Computed values

[PET-MAD-S 1.6 (machine-learned potential)] Mg3In2O6 [R3m]: bulk modulus = 134 GPa
[PBEsol] K2S2O5 [P21/m], -0.75% biaxial strain in the (001) plane (remark: without LO-TO splitting): highest zone-center phonon frequency = 1152 cm⁻¹
[r2SCAN+SOC] Ba5N2S2 [C2/m]: calculated band gap = 0.91 eV
[GAM] Hg3PbSe4 [P-43m] (remark: doubtful): mean electronic relative permittivity = 10.37, long-wavelength refractive index (mean over directions) = 3.220